tetragonal Fe-Co compound Fe4Co [No. 139], (001) surface plane, t_film = 14.3 Å | SevenNet-l3i5 (machine-learned potential) | surface energy per unit area 2.63 J m⁻²
In [I4/mmm], (101) surface, 13.8 Å film | PET-OMat-S (machine-learned potential) | surface energy per unit area 0.26 J m⁻²; vs observed: In (I4/mmm): mean surface energy = 0.674 J/m² (high temperature, near melting point)
orthorhombic cesium selenide Cs2Se3 [No. 36], (100) surface plane, t_film = 4.1 Å | PET-OMAD-S (machine-learned potential) | surface energy per unit area 0.23 J m⁻²
CsMgCl3 [P63/mmc], (10-10) surface, 12.5 Å film | DFT (PBEsol) | surface energy per unit area 0.11 J m⁻²
Na4SnS4 [P-421c], (001) surface, 10.4 Å film | DFT-LDA (remark: doubtful: it includes the strain energy of another functional's geometry) | surface energy per unit area 0.46 J m⁻²
orthorhombic chromium monoboride (CrB) [No. 63], (001) surface plane, t_film = 5.8 Å | WC (remark: doubtful: it includes the strain energy of another functional's geometry) | surface energy per unit area 4.35 J m⁻²
β-Ga2O3 [C2/m], (100) surface, 18.2 Å film | DFT (r2SCAN) (remark: doubtful: it includes the strain energy of another functional's geometry) | surface energy per unit area 0.73 J m⁻²
monoclinic TaAsP [No. 12], (100) surface plane, t_film = 16.1 Å | DFT (r2SCAN) | surface energy per unit area 1.69 J m⁻²
BaAg2S2 [P-3m1], (11-20) surface, 6.5 Å film | DFT (PBEsol) | surface energy per unit area 0.48 J m⁻²
B20 cobalt monosilicide [No. 198], (001) surface plane, t_film = 13.2 Å | SCAN (remark: doubtful: it includes the strain energy of another functional's geometry) | surface energy per unit area 2.24 J m⁻²
beta-cristobalite silica [No. 122], (110) surface plane, t_film = 5.3 Å | DFT (r2SCAN) | surface energy per unit area 1.41 J m⁻²; vs observed: SiO2 (amorphous): mean surface energy = 0.27 J/m² (surface enthalpy)
trigonal cadmium mercury telluride CdHgTe2 [No. 156], (11-20) surface plane, t_film = 6.9 Å | DFT (r2SCAN) | surface energy per unit area 0.19 J m⁻²
cubic iron (Fe) [No. 225], (111) surface plane, t_film = 3.9 Å | DFT (PBEsol) (remark: doubtful) | surface energy per unit area 2.91 J m⁻²; vs observed: Fe (phase not stated): mean surface energy = 1.95 J/m² (crystal-vapour)
orthorhombic sodium palladium arsenide Na2PdAs2 [No. 63], (100) surface plane, t_film = 12.0 Å | DFT (PBEsol) (remark: doubtful: it includes the strain energy of another functional's geometry) | surface energy per unit area 0.37 J m⁻²
orthorhombic NiSi2P3 [No. 44], (100) surface plane, t_film = 10.5 Å | DFT (PBEsol) | surface energy per unit area 1.01 J m⁻²
Na3LiS4 [P-6m2], (11-20) surface, 6.5 Å film | DFT (PBEsol) | surface energy per unit area 0.39 J m⁻²
tetragonal Ni-Mn-Ga compound Ni2MnGa [No. 139], (100) surface plane, t_film = 7.5 Å | DFT (PBE) (remark: doubtful: it includes the strain energy of another functional's geometry) | surface energy per unit area 1.96 J m⁻²
rhombohedral Al2PAs [No. 160], (11-20) surface plane, t_film = 9.9 Å | DFT (r2SCAN) (remark: doubtful: it includes the strain energy of another functional's geometry) | surface energy per unit area 0.94 J m⁻²
orthorhombic HZO (HfZrO4) [No. 59], (100) surface plane, t_film = 7.1 Å | DFT-LDA | surface energy per unit area 1.41 J m⁻²
tetragonal sodium iron arsenide (NaFeAs) [No. 129], (100) surface plane, t_film = 5.9 Å | SevenNet-l3i5 (machine-learned potential) | surface energy per unit area 0.62 J m⁻²
tetragonal tantalum niobium telluride TaNbTe8 [No. 89], (100) surface plane, t_film = 19.4 Å | DFT (r2SCAN) (remark: doubtful: it includes the strain energy of another functional's geometry) | surface energy per unit area 0.07 J m⁻²
α-molybdenum disilicide [No. 139], (001) surface plane, t_film = 3.9 Å | rVV10 (remark: doubtful: it includes the strain energy of another functional's geometry) | surface energy per unit area 2.32 J m⁻²
CdPbSSe [R3m], (11-20) surface, 4.1 Å film | DFT (PBEsol) | surface energy per unit area 0.25 J m⁻²
NiMn [R-3m], (10-10) surface, 7.7 Å film | RPBE (remark: doubtful: it includes the strain energy of another functional's geometry) | surface energy per unit area 2.44 J m⁻²